Simulation summary

Task: estimate the HSE06-D3(BJ)//r²SCAN+rVV10 result for the reaction RuCp2 → Ru(C5H5)* + C5H5* (RuCp2 = bis(cyclopentadienyl)ruthenium) on bare amorphous HfO2 (1.19 nm² cell) (remark: r2SCAN+rVV10 missed its lab check on barriers; an approximate top, which may be no true saddle; one patch of a glass that a learned potential made).
Answer: activation barrier (from the adsorbed state) 1.74 eV and transition-state energy (relative to the separated reactants) 0.45 eV

Task: estimate the HSE06-D3(BJ)//r²SCAN+rVV10 result for the reaction [C6H5N]H* + Ru(EtCp)2 → [C6H5N]Ru(EtCp)* + EtCpH (Ru(EtCp)2 = bis(ethylcyclopentadienyl)ruthenium) at a full inhibitor layer of aniline (bound by aniline → C6H6N* + H*; 2.7 per nm²), less one molecule per cell, on bare amorphous Al2O3 (1.11 nm² cell) (remark: not checked against measurements; crowded by its periodic images; one patch of a glass that a learned potential made).
Answer: activation barrier (from the adsorbed state) 4.02 eV

Task: estimate the ωB97M-V//r²SCAN+rVV10 result for the reaction Si-H* + Hf(NEtMe)4 → Si-Hf(NEtMe)3* + HNEtMe (Hf(NEtMe)4 = tetrakis(ethylmethylamido)hafnium) on dimerized (100) face of Si0.5Ge0.5 (2×1 reconstruction, every dimer atom singly H-terminated) (cell footprint 1.22 nm²) (remark: r2SCAN+rVV10 missed its lab check on barriers; crowded by its periodic images; one random arrangement of the alloy).
Answer: activation barrier (from the adsorbed state) 0.85 eV

Task: estimate the optB88-vdW//r²SCAN+rVV10 result for the reaction [C4H9S]* + Y(MeCp)3 → MeCp* + [C4H9S]Y(MeCp)2 (Y(MeCp)3 = tris(methylcyclopentadienyl)yttrium) at a full inhibitor layer of butanethiol (bound by BuSH → C4H9S* + ½ H2; 5.6 per nm²) on TiN(100) (clean surface) (cell footprint 1.78 nm²) (remark: not checked against measurements; an inhibitor lifts off the surface, over an unknown barrier; from a constrained structure, not a true saddle; its electronic state is in doubt; the reference layer relaxed to a lower form).
Answer: activation barrier (from the adsorbed state) 5.13 eV

Task: estimate the rev-vdW-DF2//r²SCAN+rVV10 result for the reaction Ru(C5H5)* + H2 → RuH(C5H5)* + H* (with that H on an atom that held the fragment) on amorphous WO3 with 4.1 OH per nm² (a model of tungsten's native oxide), carrying the product of O-H* + RuCp2 → O-Ru(C5H5)* + CpH (cell footprint 1.46 nm²) (remark: not checked against measurements; one patch of a glass that a learned potential made; the path was followed in a higher electronic state; the precursor's own reaction is doubtful).
Answer: activation barrier (from the adsorbed state) 1.15 eV, transition-state energy (relative to the separated reactants) 1.07 eV and reaction energy (from the separated reactants to the adsorbed products) 0.80 eV

Task: estimate the optB88-vdW//r²SCAN+rVV10 result for the reaction Ru(CO)3(chd·H)* + H2 → RuH(CO)3* + chd·H2 on amorphous TiO2 with 4.1 OH per nm², carrying the product of O-H* + Ru(chd)(CO)3 → O-Ru(CO)3(chd·H)* (1.46 nm² cell) (remark: not checked against measurements; one patch of a glass that a learned potential made).
Answer: activation barrier (from the adsorbed state) 1.17 eV, transition-state energy (relative to the separated reactants) 1.04 eV, reaction energy (from the separated reactants to the adsorbed products) 0.24 eV, reaction energy (from the separated reactants to the separated products) 1.15 eV, reaction energy (from the separated reactants to the separated products, with the surface annealed) 0.47 eV and desorption energy of the gaseous product 0.91 eV

Q: What does rev-vdW-DF2//r²SCAN+rVV10 give for the reaction Ru(PhEt)* + H2 → Ru(H2)* + PhEt on amorphous MoO3 with 4.1 OH per nm² (a model of molybdenum's native oxide), carrying the product of Ru(PhEt)(Et-chd) → Ru(PhEt)* + Et-chd (1.46 nm² cell) (remark: not checked against measurements; a lower path may exist; a structure isn't fully relaxed; from a constrained structure, not a true saddle; includes a rearrangement of the surface; its electronic state is in doubt; one patch of a glass that a learned potential made; the precursor's own reaction is doubtful)?
A: The activation barrier (from the adsorbed state) is 0.69 eV.

Task: estimate the rev-vdW-DF2//r²SCAN+rVV10 result for the reaction MoO2Br* + H2 → MoHO2* + HBr on disordered RuO2 layer on Ru(0001), with 3.8 OH per nm² (a model of ruthenium's native oxide), carrying the product of O-H* + MoO2Br2 → O-MoO2Br* + HBr (cell footprint 1.57 nm²) (remark: not checked against measurements; its electronic state is in doubt; one patch of a glass that a learned potential made).
Answer: activation barrier (from the adsorbed state) 1.37 eV, transition-state energy (relative to the separated reactants) 1.27 eV, reaction energy (from the separated reactants to the adsorbed products) 1.02 eV, reaction energy (from the separated reactants to the separated products) 1.33 eV and desorption energy of the gaseous product 0.31 eV